DFT results

- MgSi8N10 in C2/m: r²SCAN shear modulus of elasticity 53.7 GPa, tensile modulus 127 GPa
- rhombohedral Ga<sub>2</sub>TeSe in R3m, No. 160: r2SCAN+rVV10 shear modulus of elasticity 19 GPa, tensile modulus 46 GPa